Computed values

At the optB86b-vdW level, W3VS5Se3 (space group Pm) shows a density of states N(E) averaged over approximately EF ± 0.4 eV of 0.300 states/eV per atom.
According to DFT (PBEsol), N substituting for O in anti-CdI2-type Ti2O (space group P-3m1) (5.56% N) has a density of states N(E) averaged over approximately EF ± 0.4 eV of 0.439 states/eV per atom.